First-principles data

| Crystal | Space group | Case | Functional | Remark | Anisotropic ¹⁹³Ir hyperfine constant b (A∥ = a + 2b) [MHz] |
|---|---|---|---|---|---|
| rutile SnO<sub>2</sub> | - | substitutional iridium impurity at the tin site (IrSn), charge +2, spin 1/2, about D2h symmetry, nucleus: Ir with 6 O at 1.87 to 1.95 Å, part of the defect and with the most spin | PBEsol on HSE06 geometries | transition-metal guests' couplings missed their lab check; the orbital term is left out, and may be large; the isotropic part lacks core polarization | -17.7 |
| rutile GeO2 | P42/mnm | Ir on Ge's site, charge 0, spin 1/2, about D2h symmetry, nucleus: Ir with 6 O at 1.94 to 1.97 Å, part of the defect and with the most spin | DD-PBE0 on HSE06 geometries | transition-metal guests' couplings missed their lab check; the orbital term is left out, and may be large; the isotropic part lacks core polarization | -22.5 |
| wurtzite GaN | P63mc | Ir on Ga's site, charge -1, spin 3/2, about C3v symmetry, nucleus: Ir with 4 N at 2.11 to 2.14 Å, part of the defect and with the most spin | DD-PBE0 on HSE06 geometries | transition-metal guests' couplings missed their lab check; the orbital term is left out, and may be large; the isotropic part lacks core polarization | 1.21 |
| monoclinic HfO<sub>2</sub> | - | substitutional iridium impurity at the hafnium site (IrHf), charge 0, spin 1/2, about C1 symmetry, nucleus: Ir with 6 O at 1.94 to 2.13 Å, part of the defect and with the most spin | HSE06 hybrid DFT | transition-metal guests' couplings missed their lab check; the orbital term is left out, and may be large; the isotropic part lacks core polarization; in a test radical the isotropic part was over 25% off the all-electron value | -19.9 |
| aluminum nitride (AlN) | - | substitutional iridium impurity at the aluminum site (IrAl), charge -2, spin 1, about C3v symmetry, nucleus: Ir with 4 N at 2.03 to 2.25 Å, part of the defect and with the most spin | r2SCAN on HSE06 geometries | transition-metal guests' couplings missed their lab check; the orbital term is left out, and may be large; the isotropic part lacks core polarization; in a test radical the isotropic part was over 25% off the all-electron value | -5.09 |